{"compound": "ZB gallium arsenide", "system": "O_As–Be_Ga complex, charge -1, spin 1/2, about Cs symmetry, nucleus: Ga with 4 As at 2.44 to 2.46 Å, 4.06 Å from the atom with the most spin", "method": "DD-PBE0 on HSE06 geometries", "remark": "this charge is never the stable one; the isotropic part lacks core polarization", "gallium-69 contact hyperfine constant [MHz]": 116, "b(⁶⁹Ga) (axial hf term, A∥ = a + 2b) [MHz]": 5.98}
{"compound": "wurtzite gallium nitride", "space_group": "P63mc, No. 186", "system": "Mg_Ga–Cd_Ga complex, charge -1, spin 1/2, about Cs symmetry, nucleus: Ga with 4 N at 1.91 to 1.95 Å, 1.91 Å from the atom with the most spin, mean of 2 alike", "method": "r²SCAN on HSE06 geometries", "remark": "the isotropic part lacks core polarization; in a test radical the isotropic part was over 25% off the all-electron value", "gallium-69 contact hyperfine constant [MHz]": -82.7, "b(⁶⁹Ga) (axial hf term, A∥ = a + 2b) [MHz]": -1.55}
{"compound": "monoclinic gallium oxide", "system": "Zn_Ga–Mg_Ga complex, charge -1, spin 1/2, on the Ga site with 4 O at a mean 1.84 Å and the Ga site with 6 O at a mean 2.00 Å, about C1 symmetry, nucleus: Ga with 4 O at 1.83 to 1.87 Å, 3.36 Å from the atom with the most spin", "method": "r²SCAN on HSE06 geometries", "remark": "the isotropic part lacks core polarization; in a test radical the isotropic part was over 25% off the all-electron value", "gallium-69 contact hyperfine constant [MHz]": -19.6, "b(⁶⁹Ga) (axial hf term, A∥ = a + 2b) [MHz]": 0.57}
{"compound": "zinc-blende gallium phosphide", "space_group": "F-43m, No. 216", "system": "Si_Ga–O_P complex, charge +1, spin 1/2, about Cs symmetry, nucleus: Ga with 4 P at 2.36 to 2.38 Å, 3.8 Å from the atom with the most spin, mean of 2 alike", "method": "r²SCAN on HSE06 geometries", "remark": "this charge is never the stable one; the isotropic part lacks core polarization; in a test radical the isotropic part was over 25% off the all-electron value", "gallium-69 contact hyperfine constant [MHz]": 50.0, "b(⁶⁹Ga) (axial hf term, A∥ = a + 2b) [MHz]": 3.10}